First-principles data

Crystal  Space group  System  Method  Remark  Calculated energy band gap [eV]  measured
V6N2O  P-31m, trigonal  -  DFT (PBEsol)  -  0.00  -
NiAs-type barium oxide  P6_3/mmc, hexagonal  uniaxial [1-100] strain of +2.4%  HSE06 hybrid DFT  -  3.79  unstrained BaO (Fm-3m): band gap = 4.2 eV (single crystal)
ZnCu3Sc2  P-3m1, trigonal  same cell size and shape as Sc2Ir3Zn  HSE06 hybrid DFT  -  0.00  -
Au3AgCa8  P422, tetragonal  -  N12  -  0.00  -
BiZnCu  F-43m, cubic  same cell size and shape as CuSnBi  M06-SX  -  0.00  -
ZnMgSe2  I-42d, tetragonal  -  DD-RSH-CAM  -  3.51  -
CuMoHf2  P4/mmm, tetragonal  -  HSE06 hybrid DFT  -  0.00  -
Cu6Mg2C  Fm-3m, cubic  -  DFT (PBEsol)  -  0.00  -
InTi3N  Pm-3m, cubic  +1% biaxial strain parallel to (001)  DFT-LDA  -  0.00  -
Ca2AuN  R3m  on the lattice of Sr2AuN  HSE06 hybrid DFT  doubtful: the result may have an error that comes from the set-up or the analysis  0.82  -
Sn2SiGe  Imm2, orthorhombic  -  r2SCAN meta-GGA  -  0.00  -
In3TeS2  C2/m, monoclinic  -  evGW@r²SCAN  -  1.83  -
Al3RuTa2  R-3m, rhombohedral  same cell size and shape as Hf2RuAl3  HSE06 hybrid DFT  -  0.00  -
Sn2Rh  Fm-3m, cubic  -  HSE06 hybrid DFT  -  0.00  Sn2Rh (C16, I4/mcm): band gap = 0 eV (a metal, no gap)
AgZnCsSe2  Cmme, orthorhombic  -  LAK  -  2.54  -
In3AuSb2Te2  P-4m2, tetragonal  -  HSE06 hybrid DFT  -  0.00  -